At the LDA level, anatase TiO2 with 2 Y for Ti and 1 O vacancy in 8 formula units (lowest arrangement found, stress-free, space group P1, the ideal anatase cell's axes a ≤ b) (remark: the same calculation in r2SCAN+rVV10 missed its lab check; the anatase cell is probably only metastable; the anatase cell may be better seen as another phase, as it has trigonal-prismatic sites; the anatase cell is partly reconstructed) shows a soft-mode frequency ω$_{s}$ in the a direction of 436 cm^-1, a frequency of the c-polarised soft phonon of 256 cm^-1 and a soft-mode fraction of the ionic dielectric constant along c of 0.09. At the PBEsol level, a perovskite (BaZrO$_{3}$)_8 cell with Y occupying 1 and Ta occupying 1 of the Zr positions (lowest-energy config. found, stress = 0, SG P4/m, pseudocubic a ≤ b ≤ c) (remark: the same calculation in r2SCAN+rVV10 missed its lab check; its force constants are noisier than usual) shows a soft-mode frequency ω$_{s}$ in the a direction of 86 cm^-1, a frequency of the b-polarised soft phonon of 86 cm^-1, a frequency of the c-polarised soft phonon of 109 cm^-1, a soft-mode fraction of the ionic dielectric tensor component ε$_{ion}$,aa of 0.43, a relative contribution of the soft mode to the lattice dielectric constant along b of 0.43 and a soft-mode fraction of the ionic dielectric constant along c of 0.16. At the PBEsol level, perovskite SrHfO$_{3}$ with 1 substitutional Zn_Hf and 1 V_O in 8 formula units (most stable configuration found, fully relaxed, P1 symmetry, pseudocubic a ≤ b ≤ c) (remark: the same calculation in r2SCAN+rVV10 missed its lab check) shows a soft-mode frequency ω$_{s}$ in the a direction of 189 cm^-1, a frequency of the b-polarised soft phonon of 195 cm^-1, a frequency of the c-polarised soft phonon of 244 cm^-1, a soft-mode fraction of the ionic dielectric tensor component ε$_{ion}$,aa of 0.07, a relative contribution of the soft mode to the lattice dielectric constant along b of 0.11 and a soft-mode fraction of the ionic dielectric constant along c of 0.10. According to PBEsol, K/Nb co-doped perovskite BaTiO$_{3}$ (1 K_Ba + 1 Nb_Ti per 8 f.u.) (Cm (No. 8), single SQS cell at zero stress, a ≤ b ≤ c in the pseudocubic setting) (remark: the same calculation in r2SCAN+rVV10 missed its lab check; the cell is polar, so this may be a frozen ferroelectric's response) has a soft-mode frequency ω$_{s}$ in the a direction of 125 cm^-1, a frequency of the b-polarised soft phonon of 125 cm^-1, a frequency of the c-polarised soft phonon of 166 cm^-1, a soft-mode fraction of the ionic dielectric tensor component ε$_{ion}$,aa of 0.18, a relative contribution of the soft mode to the lattice dielectric constant along b of 0.18 and a soft-mode fraction of the ionic dielectric constant along c of 0.22. At the LDA level, anatase TiO$_{2}$ co-doped with 4 Mg and 8 Sb on Ti sites per 12 formula units (lowest-energy arrangement identified, unstressed, Cm, a ≤ b in the ideal anatase setting) (remark: the same calculation in r2SCAN+rVV10 missed its lab check) shows a soft-mode frequency ω$_{s}$ in the a direction of 274 cm^-1, a frequency of the b-polarised soft phonon of 266 cm^-1, a frequency of the c-polarised soft phonon of 429 cm^-1, a soft-mode fraction of the ionic dielectric tensor component ε$_{ion}$,aa of 0.12, a relative contribution of the soft mode to the lattice dielectric constant along b of 0.30 and a soft-mode fraction of the ionic dielectric constant along c of 0.27. According to LDA, rock-salt MgO with 4 B for Mg and 2 Mg vacancies per 16 formula units (stress-free monoclinic Cm phase, most stable ordering found, pseudocubic frame with a ≤ b ≤ c) (remark: the same calculation in r2SCAN+rVV10 missed its lab check; the rock-salt cell is partly reconstructed) has a soft-mode frequency ω$_{s}$ in the a direction of 479 cm^-1, a frequency of the b-polarised soft phonon of 479 cm^-1, a frequency of the c-polarised soft phonon of 392 cm^-1, a soft-mode fraction of the ionic dielectric tensor component ε$_{ion}$,aa of 0.11, a relative contribution of the soft mode to the lattice dielectric constant along b of 0.11 and a soft-mode fraction of the ionic dielectric constant along c of 0.18. According to PBEsol, a (111) superlattice of rock-salt MgO and ZnO (3 and 1 cation planes in turn, stress-free, space group R-3m, pseudocubic axes a ≤ b ≤ c) (remark: the same calculation in r2SCAN+rVV10 missed its lab check) has a soft-mode frequency ω$_{s}$ in the a direction of 123 cm^-1, a frequency of the b-polarised soft phonon of 123 cm^-1, a frequency of the c-polarised soft phonon of 123 cm^-1, a soft-mode fraction of the ionic dielectric tensor component ε$_{ion}$,aa of 0.12, a relative contribution of the soft mode to the lattice dielectric constant along b of 0.12 and a soft-mode fraction of the ionic dielectric constant along c of 0.12. At the LDA level, a coherent, periodic (001) multilayer of perovskite-phase BaTiO$_{3}$ and BaSnO$_{3}$ (3 and 1 cation planes in turn, stress-free, space group Amm2, pseudocubic axes a ≤ b) (remark: the same calculation in r2SCAN+rVV10 missed its lab check; the cell is polar, so this may be a frozen ferroelectric's response; its symmetry isn't settled) shows a soft-mode frequency ω$_{s}$ in the a direction of 169 cm^-1, a frequency of the b-polarised soft phonon of 169 cm^-1, a frequency of the c-polarised soft phonon of 156 cm^-1, a soft-mode fraction of the ionic dielectric tensor component ε$_{ion}$,aa of 0.13, a relative contribution of the soft mode to the lattice dielectric constant along b of 0.13 and a soft-mode fraction of the ionic dielectric constant along c of 0.22. At the LDA level, the 8-formula-unit SrZrO$_{3}$ perovskite supercell with 1 C substituted for Zr (stress-relaxed, space-group P1, pseudocubic cell edges a ≤ b ≤ c) (remark: the same calculation in r2SCAN+rVV10 missed its lab check) shows a soft-mode frequency ω$_{s}$ in the a direction of 242 cm^-1, a frequency of the b-polarised soft phonon of 155 cm^-1, a frequency of the c-polarised soft phonon of 53 cm^-1, a soft-mode fraction of the ionic dielectric tensor component ε$_{ion}$,aa of 0.11, a relative contribution of the soft mode to the lattice dielectric constant along b of 0.12 and a soft-mode fraction of the ionic dielectric constant along c of 0.08. According to PBEsol, Ca-alloyed RP Sr$_{5}$Ti$_{4}$O$_{13}$ (4 Sr → Ca per 2 f.u.) (most stable configuration found, zero-stress relaxation, SG C2221, axes a ≤ b as in the ideal Ruddlesden-Popper cell) (remark: the same calculation in r2SCAN+rVV10 missed its lab check) has a soft-mode frequency ω$_{s}$ in the a direction of 37 cm^-1, a frequency of the b-polarised soft phonon of 37 cm^-1, a frequency of the c-polarised soft phonon of 171 cm^-1, a soft-mode fraction of the ionic dielectric tensor component ε$_{ion}$,aa of 0.37, a relative contribution of the soft mode to the lattice dielectric constant along b of 0.37 and a soft-mode fraction of the ionic dielectric constant along c of 0.18. At the r2SCAN+rVV10 level, (Ba, Zr) co-substituted perovskite SrTiO$_{3}$ (6 Ba on Sr sites and 6 Zr on Ti sites per 8 formula units) (Cm (No. 8), single SQS cell at zero stress, a ≤ b ≤ c in the pseudocubic setting) (remark: this method missed its lab check; the cell is polar, so this may be a frozen ferroelectric's response; omits the quantum motion that keeps real SrTiO3 non-polar) shows a soft-mode frequency ω$_{s}$ in the a direction of 114 cm^-1, a frequency of the b-polarised soft phonon of 114 cm^-1, a frequency of the c-polarised soft phonon of 68 cm^-1, a soft-mode fraction of the ionic dielectric tensor component ε$_{ion}$,aa of 0.11, a relative contribution of the soft mode to the lattice dielectric constant along b of 0.11 and a soft-mode fraction of the ionic dielectric constant along c of 0.18. According to LDA, a coherent, periodic (111) multilayer of perovskite-phase BaTiO$_{3}$ and BaZrO$_{3}$ (1 and 1 cation planes in turn, stress-free, space group Fm-3m, pseudocubic axes a ≤ b ≤ c) (remark: the same calculation in r2SCAN+rVV10 missed its lab check) has a soft-mode frequency ω$_{s}$ in the a direction of 133 cm^-1, a frequency of the b-polarised soft phonon of 133 cm^-1, a frequency of the c-polarised soft phonon of 133 cm^-1, a soft-mode fraction of the ionic dielectric tensor component ε$_{ion}$,aa of 0.63, a relative contribution of the soft mode to the lattice dielectric constant along b of 0.63 and a soft-mode fraction of the ionic dielectric constant along c of 0.63.